First-principles data

At the r2SCAN+rVV10 level, scandium-doped ZrO2 in the polar Pca2_1 phase, Sc on 6.25% of cation sites with compensating V_O on 1.56% of O sites (on a (111) polar-phase template at -2% epitaxial strain, in its own energetically favored orientation, one Zr30Sc2O63 quasirandom configuration) shows a mean Sc charge state from Bader partitioning, positive for electron loss of 2.11 e, a mean Zr charge state from Bader partitioning, positive for electron loss of 2.68 e and a mean O charge state from Bader partitioning, positive for electron loss of -1.34 e.

At the HSE06-D3(BJ)//r2SCAN+rVV10 with a ωB97M-V cluster correction level, the etch step H(g) → H (on its neighbour Si), with the surface's Si-Si parted (the first reaction of H• near the Ge-Si dimer bond of (*Ge)2(*SiH)GeH) on Si0.5Ge0.5(100)-(2×1), with one H on each dimer atom (1.22 nm² cell) (remark: not checked against measurements; one random arrangement of the alloy) shows a reaction energy relative to the separated reactants of -1.01 eV.

At the binary-encounter-Bethe (BEB) theory on Hartree-Fock orbitals with an ωB97M-V threshold level, gaseous Mg(OMe)2 (name: dimethoxomagnesium) (remark: not checked against measurements) shows a Maxwell-averaged electron ionisation rate coefficient ⟨σv⟩ at T_e = 2 eV of 3.4e-16 m³/s, a Maxwell-averaged electron ionisation rate coefficient ⟨σv⟩ at T_e = 3 eV of 2.5e-15 m³/s, a Maxwell-averaged electron ionisation rate coefficient ⟨σv⟩ at T_e = 5 eV of 1.6e-14 m³/s and a Maxwell-averaged electron ionisation rate coefficient ⟨σv⟩ at T_e = 10 eV of 8e-14 m³/s.

At the ωB97X-D3(BJ) level, gaseous TiBr2⁺ (doublet, cation of: titanium dibromide) shows a distance from the titanium centre to a ligand bromine atom of 2.263 Å and a θ(Br–Ti–Br) of 122 deg.

According to transition-state theory on r2SCAN+rVV10, the reaction Hf(NEtMe)4 → C12H31HfN4* + H* (by C-H scission; Hf(NEtMe)4 = tetrakis(ethylmethylamido)hafnium) at a full inhibitor layer of 3-hexyne (bound by hexyne → C6H9* + ½ H2; 3.2 per nm²) on Ru (0001), bare (at a gas pressure of 10 Pa, in a 1.57 nm² simulation cell) (remark: not checked against measurements; assumes that the H is carried off; with estimated vibrations) has a log10 of the net rate per site in s⁻¹ at 150 °C, ignoring competing reactions of -18.8, a log10 of the net rate per site in s⁻¹ at 250 °C, ignoring competing reactions of -16.5 and a log10 of the net rate per site in s⁻¹ at 350 °C, ignoring competing reactions of -14.9.

According to CCSD(T)//ωB97X-D3(BJ), the gas-phase dissociative electron attachment e⁻ + iPrCpH → C8H11 (SMILES C[C](C)C1=CC=CC1) + H⁻ (parent molecule: 1-isopropylcyclopentadiene) (remark: not checked against measurements) has a thermochemical onset at 0 K of 2.59 eV.

At the RPBE//rev-vdW-DF2 level, the elementary step SiH2CH2CHCH2* → SiHCH2CHCH2* + H* on the Si-terminated (011) surface of PtSi (axes b < a < c) (remark: not checked against measurements) shows a ΔE_rxn (species adsorbed separately) of -0.52 eV.

At the HSE06 (partly with r2SCAN force constants) + T-matrix and Boltzmann transport level, N substituting for O in monoclinic O2Zr (space group P21/c, No. 14) (three-coordinate oxygen site, charge state -1, defect density 1 × 10^20 cm^-3, without electron-phonon scattering, unit cell with a < b < c) (remark: the same calculation in r2SCAN missed its lab check on dopants that give free carriers; the defect's scattering is probably a little low; the host's anharmonic force constants fit less well than usual) shows a κ_ph (∥ a, 300 K) of 10.6 W/m·K, a κ_L along b at 300 K of 12.7 W/m·K and a lattice thermal conductivity perpendicular to the ab plane at 300 K of 9.31 W/m·K.

According to optB88-vdW//rev-vdW-DF2, the reaction CH3CCHC* → CH2CCHC* + H* on Rh(111) (remark: the same calculation in rev-vdW-DF2 missed its lab check) has an E_a from the adsorbed reactant of 0.53 eV.

According to rev-vdW-DF2//r2SCAN+rVV10, the reaction [C6H13S]* + HfCl4 → Cl* + [C6H13S]HfCl3 at a full inhibitor layer of hexanethiol (bound by HexSH → C6H13S* + ½ H2; 6.1 per nm²), less one molecule per cell, on Cu (111), bare (simulation cell cross-section 1.48 nm²) (remark: not checked against measurements; from a constrained structure, not a true saddle; the products lie above the transition state; the top may be a constrained point on the way into the layer) has a TS energy relative to separated reactants of 0.84 eV.

At the HSE06 level, W in an interstitial position in GaN (M_tot = 2 μ_B at q = +2, M_tot = 1 μ_B at q = +1, metastable state at q = +1) (remark: such barriers missed their lab check, and real ones can be far lower) shows a classical e⁻ capture barrier (CCD curve crossing, q_initial = +2) of 0.01 eV, a Marcus barrier for electron capture in charge state +2 of 0.01 eV and a Marcus barrier for hole capture in charge state +1 of 2.30 eV.

According to HSE06, a Zn-site vacancy in zincblende SZn (space group F-43m, No. 216) (most stable configuration of each charge state) (remark: not checked against measurements) has a relaxation volume in charge state -2 with the Fermi level at the valence band maximum of -7.2 Å³, a charge-state -2 relaxation volume, Fermi level pinned to the conduction band edge of -27.5 Å³, a strain derivative of the defect formation energy, dE_f/dε, for biaxial tension in the (001) plane, q = -2, E_F at the VBM of 28 meV/% and a slope of defect formation energy vs. tensile strain, uniaxial stress along [110], charge -2, Fermi level at the valence band edge of 14 meV/%.